DFT results

Formula; Symmetry; System; Method; Remark; Result
La2Ru3RhSi2P2; C2; -; SOGGA; -; cell volume per atom 16.6 Å^3/atom
MgAl2Se4; I-4; neutral Mg vacancy, 35-atom cell; LDA; -; "computed max. energy gap near EF 2.163 eV; computed electronic gap between occupied and empty levels 0.000 eV"
Li8PtO6; R-3; O-site N, 4.17% N-doped; WC; doubtful; computed max. energy gap near EF 1.288 eV
Co2GaAl; -; film with its surfaces parallel to the (110) planes, ~8 Å thick, outermost Al replaced by Mn; r2SCAN; doubtful; electron work function 4.75 eV
W2Mo3Se10; -; two-dimensional crystal; TASK; -; CBM depth below vacuum 3.58 eV
CdI2; -; Al substituting for Cd in a sheet, 1 in 12; r2SCAN; -; electron work function 4.22 eV
Mg2SeTe; R3m; S substituting for Se, 1 in 16; PBEsol; -; "computed max. energy gap near EF 1.648 eV; computed electronic gap between occupied and empty levels 1.648 eV"
CaAs; P-62m; (10-10) facet, slab thickness = 4.5 Å; PBEsol; doubtful: the gap is so narrow that the bands may be crossed or inverted; computed minimum direct band gap 0.110 eV
PdCo2NiGe2; P3m1; (11-20) facet, slab thickness = 4.0 Å; HSE06; -; total magnetic moment per atom 0.81 μ_B/atom
Ti2HgBr4; C2/m; neutral missing Br atom (site 2 of 2), calculated in a cell of 28 atoms; TPSSh; -; "total spin magnetic moment of the cell 1 Bohr magnetons; maximum atom-resolved spin moment 0.552 Bohr magnetons"
Ti3CuZn2CdSi2; Amm2; -; PET-MAD-S 1.6 (machine-learned potential); -; formation energy per atom -0.32 eV/atom
CdZn4S5; Cm; neutral H interstitial, 30-atom cell; TASK; -; "total spin magnetic moment of the cell 1 Bohr magnetons; maximum atom-resolved spin moment 0.220 Bohr magnetons"
Co2NiAl5; I4mm; -; SevenNet-0 (machine-learned potential); without LO-TO splitting; highest Γ-point phonon frequency 342 cm^-1
ZrTi3B2; Cm; -; r2SCAN; -; "transverse elastic wave velocity in the polycrystal 4.343 km s⁻¹; ΘD (elastic) 594.3 K"
Y2ScIn3Se6; C2/m; (010) surface, 18.0 Å film; HSE06; -; CBM depth below vacuum 2.78 eV
barium metavanadate; C2/m; -; HSE06; -; "computed max. energy gap near EF 4.471 eV; computed electronic gap between occupied and empty levels 4.471 eV"
Cs2GeCl4Br2; I4/mmm; -; SCAN+rVV10; -; conduction-band effective mass 0.64 m₀
Ca2MgNi2O6; Amm2; -; PBEsol; -; total magnetic moment per atom 0.15 μ_B/atom
TiIrZn2; F-43m; (110) facet, slab thickness = 12.9 Å; HSE06; doubtful: it includes the strain energy of another functional's geometry; surface energy σ 1.64 J m⁻²
Ti3Se; Cmcm; (010) surface, 4.7 Å film; PBEsol; -; surface energy σ 2.07 J m⁻²
YCoSn; Pnma; (100) facet, slab thickness = 3.6 Å; HISS+SOC; -; computed band-gap energy 0.56 eV
PtPdNi2Si2; P4mm; -; r2SCAN; -; computed band-gap energy 0.00 eV
Y2Cr3FeCo2C2; Fmmm; -; HSE06; "not the ground state; doubtful: the cell isn't fully relaxed"; "density of electronic states g(E) within roughly 0.4 eV on either side of the Fermi level 0.269 states/eV per atom; spin polarisation near the Fermi level -4.08 %; maximum atom-resolved spin moment 3.169 Bohr magnetons; mixing energy relative to YFe2CoC and YCr2CoC in the P4/mmm structure 17.04 meV/atom"
In5Ga2P3Sb4; Cm; neutral native In interstitial, calculated in a cell of 42 atoms; HSE06; -; computed electronic gap between occupied and empty levels 0.000 eV
NaAuPbTe2; P-1; neutral missing Na atom, 30-atom supercell, referenced to the pure elements; SG4; doubtful: it includes the strain energy of another functional's geometry; formation energy 2.26 eV
CeNbO4; I41/a; -; TASK; -; maximum atom-resolved spin moment 0.959 Bohr magnetons
Ag2CuSn; Pm; -; PET-MAD-S 1.6 (machine-learned potential); -; bulk modulus 90 GPa
MgY2GeO6; R-3; (11-20) facet, slab thickness = 10.8 Å; r2SCAN+rVV10; -; surface energy σ 1.50 J m⁻²
K5AuI4; I4/mmm; -; r2SCAN; -; orientationally averaged effective hole mass (harmonic average) 7.889 m₀
Cu3AgZn2Ge2Se8; C2; -; r2SCAN; -; cell volume per atom 22.5 Å^3/atom
Ti2Co8CuNi; P-4m2; -; PBEsol+DMFT; -; "largest paramagnetic-state d-shell local moment at long times 0.509 Bohr magnetons; maximum equal-time d-shell moment 1.618 Bohr magnetons; m*/m_band 1.869"
La2AgBi; P4/mmm; neutral native La interstitial, calculated in a cell of 32 atoms; OFR2; -; density of electronic states g(E) within roughly 0.4 eV on either side of the Fermi level 0.921 states/eV per atom